{"formula": "Al(CH3CH(CH3)O)(N(CH3)2)2 adsorbed on Al-terminated Al3Ti(110)", "xc": "optB88-vdW//rev-vdW-DF2", "remark": "the same calculation in rev-vdW-DF2 missed its lab check", "Ead (negative = bound) [eV]": -3.07, "formation energy relative to Al(s), CH4(g), H2O(g), NH3(g) and H2(g) [eV]": 1.25}
{"formula": "a-InGaZnO4", "case": "Zn atom (bonded to 4 O at 1.91 to 2.03 Å), defect-free, quenched sample 6", "xc": "r²SCAN with semicore states", "remark": "such values missed their lab check; a learned potential made the glass", "⁶⁷Zn NMR quadrupolar coupling parameter C_Q [MHz]": 21.4}
{"formula": "clean Mo(110) surface", "case": "reaction Mo(cht)(CO)3 → Mo(cht)(CO)2* + CO* (Mo(cht)(CO)3 = tricarbonyl(cycloheptatriene)molybdenum) at a full inhibitor layer of pyridine (bound by pyridine → C5H4N* + ½ H2; 4.6 per nm²), less one molecule per cell,, 1.54 nm² cell, gas at 10 Pa", "xc": "transition-state theory on rev-vdW-DF2//r²SCAN+rVV10", "remark": "not checked against measurements; a spectator ligand has slipped on or left its metal; from a constrained structure, not a true saddle; the inhibitors move aside, over an unknown barrier; the top may be a constrained point on the way into the layer; with estimated vibrations", "lg(k_rev/s⁻¹), T = 250 °C": -9.7}
{"formula": "adsorbed SiH2F on Si-terminated tetragonal MoSi2(112)", "xc": "RPBE//rev-vdW-DF2", "remark": "the same calculation in rev-vdW-DF2 missed its lab check", "E_f [HF(g)/SiH4(g)/H2(g) reference] [eV]": -1.48}
{"formula": "amorphous In-Zn oxide (In:Zn = 5:1)", "case": "In atom (neighbours O at 2.03, 2.04, 2.15 and 2.17 Å; nearest metal In at 3.07 Å; 2.57 Å from the defect) at an O vacancy (charge +1; the missing O was bonded to 2 In and 1 Zn; nearest metals In at 1.6 Å, Zn at 2.1 Å, In at 2.5 Å, In at 2.6 Å and Zn at 2.7 Å)", "xc": "LAK on r²SCAN geometries", "remark": "a learned potential made the glass; it may ionize in a larger cell; this form is never the stable one in HSE06", "integrated s spin density within the atom's PAW sphere [electrons]": 0.010, "p contribution to the atom's net spin in its projector augmented-wave (PAW) sphere [electrons]": 0.008, "atomic d spin population ρd within the PAW radius [electrons]": 0.005}
{"formula": "bare Co(0001)", "case": "reaction [C5H7O2]* + MoCl5 → Cl* + [C5H7O2]MoCl4* at a full inhibitor layer of acetylacetone (enol) (bound by Hacac → C5H7O2* + ½ H2; 2.7 per nm²), 1.47 nm² cell, gas at 10 Pa", "xc": "transition-state theory on rev-vdW-DF2//r²SCAN+rVV10", "remark": "not checked against measurements; each molecule is taken to wait as the bound ion; from a constrained structure, not a true saddle; the adsorbed precursor is ionized, so this holds only at about one per cell; the rate leaves out the wait in a deeper state, so may be far too fast; the top may be a constrained point on the way into the layer; with estimated vibrations", "log10 of the first-order rate constant for reaction of the adsorbed species, in s⁻¹, at 400 °C": 0.5}
{"formula": "W(CO)6 adsorbate on the clean (111) surface of iridium", "case": "coverage 0.98 per nm², reacted: split into WC4O4 (on Ir) and 2 × CO (on Ir), 2 W-C bonds opened", "xc": "rev-vdW-DF2", "remark": "the same calculation in r2SCAN+rVV10 missed its lab check; other products may be lower", "E_ads for reactive adsorption from the gas phase (negative if exothermic) [eV]": -3.88}
{"formula": "CCHCHCHCC* dissociation to CHCHCHC* + C2* on RuAl(100)-Al", "xc": "rev-vdW-DF2", "remark": "not checked against measurements", "ΔE_rxn (species adsorbed separately) [eV]": 0.65}
{"formula": "gas-phase reaction Sn(OEt)4 + H2O → Sn(OH)(OEt)3 + EtOH", "xc": "PBE0-D3(BJ)", "remark": "not checked against measurements; the saddle lies below the separated products; the reactants first form a complex; the barrier from the reactants' complex may be much higher", "one-step activation enthalpy at 298 K relative to the separated reactants [kJ mol⁻¹]": -16.4, "entropy of the transition state relative to the separated reactants at 298 K and 1 bar, single step [J/(mol K)]": -165}
{"formula": "H-terminated Si(111) (one H per surface Si atom)", "case": "reaction Si-H* + InMe3 → Si-InMe2* + CH4 (ligand exchange on a hydrogen-ended surface), 1.15 nm² cell", "xc": "r²SCAN+rVV10", "ΔZPE (adsorbed reactants → transition state) [eV]": -0.01, "change in zero-point energy from the separated reactants to the transition state [eV]": 0.00, "ZPE contribution to the adsorption energy of the intact reactant [eV]": 0.01, "ZPE contribution to ΔE_rxn (separated products relative to separated reactants) [eV]": 0.08}
{"formula": "bare α-Al2O3(0001)", "case": "ordered monolayer of the thiol C11H24S (R-SH → RS* + H*, R = undecyl, H* on a surface anion)", "xc": "rev-vdW-DF2", "remark": "this kind of calculation missed its lab check", "molecular areal density of lowest energy per molecule (candidates 2.56, 3.41 and 5.11) [molecules/nm²]": 2.56}
{"formula": "HF-dosed hydroxylated m-HfO2(001), 7.6 bridging OH/nm² before dosing and 7.6 HF/nm² adsorbed", "case": "1.05 nm² cell", "xc": "r²SCAN+rVV10", "remark": "a rebuilt layer, which a real surface needn't reach", "broken backbonds per supercell": 4}
{"formula": "H-terminated Ge(110) (one H per surface Ge atom)", "case": "etch step (*Ge)(*GeH)2GeH + NH3(g) → (*Ge)(*GeH)GeH(NH2) + *GeH2 (NH3 breaking the Ge-Ge chain bond), 1.36 nm² cell", "xc": "transition-state theory on HSE06-D3(BJ)//r²SCAN+rVV10", "remark": "r2SCAN+rVV10 missed its lab check on barriers", "log base 10 of the number of barrier crossings per second per open site from the gas at 25 °C and 1 Torr": -26.8, "log base 10 of the number of barrier crossings per second per open site from the gas at 250 °C and 1 Torr": -14.3, "log base 10 of the number of barrier crossings per second per open site from the gas at 600 °C and 1 Torr": -7.5, "log10 of the rate constant in s⁻¹ for passage from the adsorbed state through the TS at 25 °C": -20.4}
{"formula": "Al3Pt2", "sg": "#164", "case": "random distribution of Pt on the Al sublattice, 6.0 per 100 lattice sites, or 10% of the Al sites", "xc": "DFT-PBEsol", "typical nearest-neighbor distance d(Pt–Pt) [angstrom]": 2.79, "typical interatomic distance from platinum to the closest aluminum atom [angstrom]": 2.49, "typical nearest-neighbor distance d(Al–Al) [angstrom]": 2.89}
{"formula": "gas-phase ion-pair formation e⁻ + InH3(SMe2) → InH2(SMe2)⁺ + H⁻ + e⁻", "xc": "B2GP-PLYP-D3(BJ)//ωB97X-D3(BJ)", "remark": "not checked against measurements", "thermodynamic threshold energy at 0 K [eV]": 8.04}
{"formula": "gaseous HfCl(NMe2)", "case": "name: chloro(dimethylamido)hafnium", "xc": "ωB97M-V//ωB97X-D3(BJ)", "remark": "the spin-orbit correction may lower a closed shell slightly too much", "lowest-energy spin multiplicity": 1}
{"formula": "gaseous AlMeBr2", "case": "name: dibromo(methyl)aluminium", "xc": "r²SCAN-D4//ωB97X-D3(BJ)", "remark": "not checked against measurements", "EA_adiab [eV]": 1.10, "first VDE of the corresponding monoanion [eV]": 2.15}
{"formula": "reaction Rh(CH3C(O)CC(CH3)O)(acac)2* → Rh(acac)2* + CH3C(O)CC(CH3)O* on Al/Rh-terminated RhAl(110)", "case": "acac: acetylacetonate", "xc": "harmonic transition-state theory on rev-vdW-DF2", "remark": "this method missed its lab check on barriers; the barrier may be too low, as DFT didn't follow the whole path; the barrier may be far too high, as the path may not begin at the reactant's lowest pose; the saddle is mainly another motion than the bond's breaking", "log10(k_rev/s⁻¹) at 300 °C, per site at unit coverages": 3.5}
{"formula": "bare Cu(111) surface", "case": "ordered monolayer of the amine C4H11N (R-NH2 → RNH2*, R = butyl)", "xc": "rev-vdW-DF2", "remark": "not checked against measurements; a small difference, which magnifies errors; at one density or more, not every molecule is bonded to the surface", "reaction energy ΔEr per molecule inserted into the monolayer (from 4.55 to 5.21 molecules/nm², negative if downhill) [eV]": -0.9}
{"formula": "amorphous SiO2 surface with OH at an areal density of 4.1 nm⁻²", "case": "N atom (in C7H11HfN; bonded to 2 C and Hf; accepting an H bond from O) of the adsorbed product of the step O-H* + O-Hf(C5H5)(NMe2)2* → (O)2Hf(C5H5)(NMe2)* + HNMe2 (earlier: HfCp(NMe2)3 binds at O-H and loses NMe2 as HNMe2), coverage 0.69 per nm²", "xc": "HSE06 ΔSCF on r²SCAN+rVV10 geometries", "remark": "not checked against measurements; one small patch, and a learned potential made the glass; the surface is metastable, as it has a lower form; the product may have lower forms", "N 1s core-level shift (CLS) from the N site with 2 C and one Hf as bonded neighbors in gas-phase Hf(C5H5)(NMe2)3 [eV]": 0.96}
{"formula": "O-deficient site (V_O) with 2 F added, close to the a-HfO2/a-SiO2 interface", "case": "0.3 Å into the amorphous HfO2 from interface 1", "xc": "DFT-HSE06", "remark": "one site in one model", "total spin moment in charge state 0 [μB]": 0.00}
{"formula": "amorphous In-Zn oxide (In:Zn = 1:3)", "case": "O atom (neighbours Zn at 1.92 Å (which has 4 O), Zn at 1.94 Å (4 O), In at 2.05 Å (3 O); 2.83 Å from the defect) at an O vacancy (charge +1; the missing O was bonded to 2 In and 2 Zn; nearest metals In at 1.8 Å, In at 2.3 Å, Zn at 2.5 Å, Zn at 2.9 Å and Zn at 2.9 Å)", "xc": "HSE06 on r²SCAN geometries", "remark": "a learned potential made the glass; it may ionize in a larger cell; this form is never the stable one in HSE06", "integrated s spin density within the atom's PAW sphere [electrons]": 0.009, "p contribution to the atom's net spin in its projector augmented-wave (PAW) sphere [electrons]": 0.100}
{"formula": "gas-phase ion-pair formation e⁻ + Nb(NtBu)(OH) → Nb(OH)⁻ + NtBu⁺ (rearranged) + e⁻", "xc": "B2GP-PLYP-D3(BJ)//ωB97X-D3(BJ)", "remark": "not checked against measurements; a ground state's spin is unsure", "thermodynamic threshold energy at 0 K [eV]": 11.04}
{"formula": "the gas-phase oxygen transfer MoO2(acac)2 + CO → MoO(acac)2 + CO2", "case": "acac: acetylacetonate", "xc": "transition-state theory with Eckart tunneling on PBE0-D3(BJ)//ωB97X-D3(BJ)", "remark": "the same calculation in ωB97M-V missed its lab check on rates; spin-contaminated", "log10(k∞/cm³ molecule⁻¹ s⁻¹) at 100 °C": -27.9, "log10(k∞/cm³ molecule⁻¹ s⁻¹) at 200 °C": -24.9, "log10(k∞/cm³ molecule⁻¹ s⁻¹) at 300 °C": -22.9, "log10(k∞/cm³ molecule⁻¹ s⁻¹) at 400 °C": -21.5}